Simulation summary

| crystal | space group | system | theory | remark | result |
|---|---|---|---|---|---|
| C₂H₂* decomposition to 2 CH* over Si-terminated IrSi(011) in the b < a < c axis convention | - | - | r2SCAN+rVV10//rev-vdW-DF2 | the same calculation in rev-vdW-DF2 missed its lab check; a much lower path may exist | activation barrier from the adsorbed reactant 2.37 eV; energy of the transition state relative to the gas-phase reactant -0.23 eV |
| low-density a-InGaZnO₄ (ρ = 4.75 g/cm³) | - | O vacancy (charge +1; the missing O was bonded to 1 In and 2 Ga; nearest metals Ga at 1.9 Å, In at 2.2 Å, Ga at 2.6 Å, Zn at 3.2 Å and Zn at 3.3 Å) | HSE06 on r2SCAN geometries | not checked against measurements; a learned potential made the glass; this form is never the stable one in HSE06 | standard deviation of the whole ESR pattern from In, Ga and H hyperfine splittings 116.7 mT; standard deviation of the whole ESR pattern from In, Ga and H hyperfine splittings (without the nucleus that adds most) 51.1 mT; participation ratio of the spin (as a share of a cell of about 170 atoms) 0.049 |
| aluminum antimonide (AlSb) | - | Si interstitial | hybrid DFT (HSE06) | a lower state may be missing; a charge may not be stable; this method missed its lab check on levels | emission width at 300 K (hole capture at charge 0) 0.30 eV |
| gas-phase reaction TaCl3(OH)2 → TaCl3(OH) + OH | - | - | ωB97M-V//PBE0-D3(BJ) in PySCF | not checked against measurements | bond dissociation enthalpy at 298 K 429.2 kJ/mol |
| rutile GeO2 | P42/mnm | Si on Ge's site, neutral, averaged over directions | r2SCAN + T-matrix and Boltzmann transport | this method missed its lab check | lattice thermal conductivity at 300 K (1e17 defects/cm³) 53.5 W/(m K); lattice thermal conductivity at 300 K (1e18 defects/cm³) 53.5 W/(m K); lattice thermal conductivity at 300 K (1e19 defects/cm³) 53.1 W/(m K); lattice thermal conductivity at 300 K (1e20 defects/cm³) 49.6 W/(m K); lattice thermal conductivity at 300 K (1e21 defects/cm³) 35.2 W/(m K) |
| SiH on NiSi(111) with mixed Ni/Si termination | - | 1.16 nm² cell | optB88-vdW//rev-vdW-DF2 | not checked against measurements; lies above a mixture of thinner and denser layers in rev-vdW-DF2 | mean formation energy per adsorbate (3.5 per nm², against SiH4(g) and H2(g)) -0.58 eV; mean formation energy per adsorbate (5.2 per nm², against SiH4(g) and H2(g)) -0.45 eV |
| isolated neutral Se–Mo atom pair | - | lowest electronic state found, spin-unrestricted | scalar-relativistic Hartree-Fock | unlike r2SCAN's | net number of unpaired spins (0.3 Å apart) 2; net number of unpaired spins (0.6 Å apart) 2; net number of unpaired spins (0.8 Å apart) 2; net number of unpaired spins (0.9 Å apart) 2; net number of unpaired spins (1 Å apart) 2; net number of unpaired spins (1.1 Å apart) 2 |
| gaseous GeH3(SMe) | - | - | PBE0-D3(BJ) | - | Ge-H distance (centre to ligand) 1.524 Å; Ge-S distance (centre to ligand) 2.209 Å; intrinsic atomic orbital charge on the central Ge 0.44 e; Bader charge on the central Ge 1.41 e |
| the reaction CH3C(CH2)CH3* + O* → CH3C(CH2)CH2* + OH* on Mo(321) | - | - | harmonic transition-state theory on r2SCAN+rVV10//rev-vdW-DF2 | the same calculation in rev-vdW-DF2 missed its lab check on barriers | log10 of the forward rate constant in s⁻¹ (200 °C, per site at unit coverages) 1.0; log10 of the forward rate constant in s⁻¹ (300 °C, per site at unit coverages) 2.9; log10 of the forward rate constant in s⁻¹ (400 °C, per site at unit coverages) 4.3; log10 of the backward rate constant in s⁻¹ (300 °C, per site at unit coverages) 1.2 |
| amorphous MoO₃ with 4.1 OH/nm² (model of the native oxide on Mo) | - | reaction [C6H6N]* + Hf(NMe2)4 → NMe2* + [C6H6N]Hf(NMe2)3 (Hf(NMe2)4 = tetrakis(dimethylamido)hafnium) at a full inhibitor layer of aniline (bound by aniline + OH* → C6H6N* + H2O; 2.7 per nm²), 1.46 nm² cell | r2SCAN+rVV10 | not checked against measurements; a structure isn't fully relaxed; an inhibitor lifts off the surface, over an unknown barrier; from a constrained structure, not a true saddle; its electronic state is in doubt; one patch of a glass that a learned potential made | transition-state energy (relative to the separated reactants) -1.12 eV; activation barrier (from the adsorbed state) 0.80 eV |
| reaction SF(g) + e⁻ → S⁺(g) + F⁻(g) + e⁻ | - | - | B2GP-PLYP-D3(BJ)//ωB97X-D3(BJ) | not checked against measurements | thermochemical threshold energy at 0 K 10.44 eV |
| gaseous HfCp2 | - | name: bis(cyclopentadienyl)hafnium | B2GP-PLYP-D3(BJ)//ωB97X-D3(BJ) | not checked against measurements; a ground state's spin is unsure | vertical ionization energy 5.45 eV; adiabatic ionization energy 5.29 eV; vertical electron affinity 0.12 eV |
| amorphous form of Ga₂O₃ | - | O atom (of a hydroxyl; neighbours Ga at 1.84 Å (which has 4 O), Ga at 1.94 Å (3 O); H at 1.044 Å; 1.04 Å from the defect) at interstitial H (charge -1; as a hydroxyl; nearest metals Ga at 2.5 Å, Ga at 2.6 Å, Ga at 2.6 Å, Ga at 2.7 Å and Ga at 3.0 Å) | r2SCAN ΔSCF | a learned potential made the glass; metals trap two of the electrons, and in HSE06 such forms are almost never as stable as charge +1; without the cell's charged background, about 0.2 eV higher per unit of positive charge | core-level O 1s binding-energy shift (relative to its element's mean in the defect-free film) 0.33 eV |
| In substituting for one W atom at a depth of 4.6 Å in W(100) | - | - | rev-vdW-DF2 | - | height of In above the clean surface's top atoms -4.63 Å; displacement of In from the lattice site 0.02 Å; distance from In to the nearest W 2.80 Å; Bader charge of In 0.06 e; largest displacement of a host atom 0.08 Å |
| Ta(HBr)NBr3 adsorbed on N-terminated ε-TaN(10-11) | - | - | rev-vdW-DF2 | this method missed its lab check; some starts fell apart, so it may be short-lived | formation energy (against Ta(s), HBr(g), NH3(g) and H2(g)) -7.33 eV |
| Ti on Mo's site beside a vacancy of Se in free-standing monolayer 2H-MoSe2 | - | - | dielectric-dependent range-separated hybrid r2SCAN | - | most stable charge with Fermi level in mid gap -1 e; highest stable charge 1 e; lowest stable charge -2 e |
| aqueous cleavage of the Si-O bond of SiH2(SiH3)-OH (a cluster model of silicon) by HF with H3O⁺ | - | 3 further explicit waters, etchant at 1 mol/L, its parts already together, associative path | ωB97M-V/C-PCM//B3LYP-D4 | this method missed its lab check | Gibbs energy barrier at 25 °C (largest rise from the reactants or any minimum reached first) 51.1 kJ/mol; log10 of the Eyring rate per bond in s⁻¹ (25 °C, 1 mol/L of preassociated etchant) 3.8 |
| gas-phase dissociative ionization e⁻ + ZnMe(hmds) → ZnMe + hmds⁺ (rearranged) + 2 e⁻ | - | hmds: bis(trimethylsilyl)amido | B2GP-PLYP-D3(BJ)//ωB97X-D3(BJ) | not checked against measurements | thermochemical threshold energy at 0 K 9.71 eV |
| polar o-HfO₂ with 6.25% of the cations replaced by Si | - | (001) film at +1% biaxial strain, one quasi-random Hf30Si2O64 cell | r2SCAN+rVV10 | the polar phase is strongly distorted | effective coordination number of Si 4.9; mean bond length of Si 1.758 Å; effective coordination number of Hf 6.3; mean bond length of Hf 2.117 Å; effective coordination number of O 3.0; mean bond length of O 2.074 Å |
| amorphous Ga-Zn oxide (Ga:Zn = 1:2) | - | O atom (neighbours Ga at 1.88 Å (which has 4 O), Zn at 1.95 Å (4 O), Zn at 1.99 Å (4 O)), defect-free, quenched sample 2 | HSE06 ΔSCF on r2SCAN geometries | not checked against measurements; a learned potential made the glass | core-level O 1s binding-energy shift (relative to its element's mean in the defect-free film) -0.62 eV |
| reactant complex of the gas-phase reaction MoH2Cp2 + Si(OH)(NH2)3 → MoH2(OSi(NH2)3)Cp + CpH | - | singlet; second reactant: a molecular model of a silanol on nitride; surface modeled: silicon nitride | r2SCAN-D4//ωB97X-D3(BJ) | not checked against measurements | enthalpy at 298 K relative to the separated reactants -36.4 kJ/mol |
| gas-phase electron-impact dissociative ionization B(SiH₃)Cl₂ + e⁻ → SiH₃⁺ + BCl₂ + 2e⁻ | - | - | CCSD(T)//ωB97X-D3(BJ) | not checked against measurements | thermochemical threshold energy at 0 K 11.76 eV |
| orthorhombic dimolybdenum carbide (Mo₂C) | Pbcn | H interstitial, most stable site, H next to 6 Mo and 2 C | DFT (r2SCAN) | rough, from a coarse k-mesh | relaxation volume 1.7 Å³ |
| gas-phase reaction Ru(cod)(CO)3 → Ru(cod)(CO)2 + CO | - | cod: 1,5-cyclooctadiene | ωB97M(2)//PBE0-D3(BJ) | the same calculation in ωB97M-V missed its lab check | reaction enthalpy at 298 K 144.5 kJ/mol |
| amorphous Al2O3 between TiN(001) electrodes | - | Al atom (bonded to 3 O at 1.75 to 1.82 Å and 1 N at 1.89 Å; 2.1 Å into the amorphous Al2O3 from the electrode's outer plane) in a stack | DFT (r2SCAN) | one small model of the interface; the stack has a lower, rebuilt form | Bader charge of Al (ground state) 2.55 e; gain of electrons on the atom with a core hole (in the bands within about 1 eV of the Fermi level) 0.06 |
| tetragonal tantalum arsenide (TaAs) | I4₁md | freestanding (001) thin film (t = 0.59 nm), 4 atomic layers, unlike faces with the top one Ta-terminated, 300 K, current along the more conductive in-plane <100> axis | PBEsol on rescaled r2SCAN geometries | not checked against measurements | ballistic conductance per width 4.89 G₀/nm; ballistic conductance per cross-sectional area 0.651 ×10¹⁵ S/m²; ratio to the bulk's ballistic conductance per area 16.1; ratio to the bulk's conductivity (at the same constant relaxation time) 10.8; share of the ballistic conductance in the majority spin channel 60 % |
| wurtzite InN | P63mc | F on N's site | HSE06 + a hydrogenic model with r2SCAN's band mass | an unsure finite-size correction; this method missed its lab check | transition level above valence band (+2/+1) 0.66 eV; transition level below conduction band (+2/+1) 0.02 eV; transition level above valence band (+1/0) 0.68 eV; transition level below conduction band (+1/0) 0.00 eV |
| polar orthorhombic (Pca21) Hf₀.₅Zr₀.₅O₂ with Tb on 12.5% of the cation sites and compensating vacancies on 3.12% of the O sites | - | stress-free, one quasi-random Hf14Zr14Tb4O62 cell | r2SCAN+rVV10 | - | mean Born effective charge of Tb 3.99 e; mean Born effective charge of Hf 5.17 e; mean Born effective charge of Zr 5.28 e; mean Born effective charge of O -2.62 e |
| the reaction Mo(NH)I* → Mo(NH)* + I* on Mo/N-terminated β-Mo2N(001) | - | - | rev-vdW-DF2 | this method puts whole depositions too far uphill; the program warned about an electronic state | reaction energy (each species adsorbed separately) 0.27 eV |
| methyl-terminated amorphous SiO₂ with residual OH (2.8 Si-CH₃ and 1.4 OH per nm²), a model of SiOCH | - | reaction O-H* + Ru(chd)(CO)3 → O-Ru(CO)3(chd·H)* (Ru(chd)(CO)3 = tricarbonyl(1,3-cyclohexadiene)ruthenium), 1.45 nm² cell | r2SCAN+rVV10 | this method missed its lab check on barriers; one patch of a glass that a learned potential made; the slab may have a lower form | activation barrier (from the adsorbed state) 1.30 eV; transition-state energy (relative to the separated reactants) 0.61 eV |
| the transition state of the gas-phase abstraction GeH4 + CH3 → GeH3 + CH4 | - | doublet path | ωB97X-D3(BJ) | - | magnitude of the imaginary frequency 631 cm-1; total Hirshfeld charge on the first reactant's atoms -0.01 e; net spin population on the first reactant's atoms 0.29 |
| pristine AlN(101̄0) after adsorption of 9.7 HCl/nm² | - | removal of one surface atom as NH3(g), 0.93 nm² cell | r2SCAN+rVV10 | not checked against measurements; a rebuilt layer, which a real surface needn't reach; an upper bound | removal energy (at the easiest site found, with any ligands taken from the surface) 2.62 eV |